Calculated properties

According to r²SCAN, Cr at the Σ5 (310)/[001] symmetric tilt GB in body-centred cubic Mo (Mo substitutional site, 2.1 Å off the boundary plane, 1 solute/0.78 nm²) (remark: this method missed its lab check) has a dopant or impurity segregation energy, bulk Mo substitutional site as zero (negative if trapped) of -0.06 eV.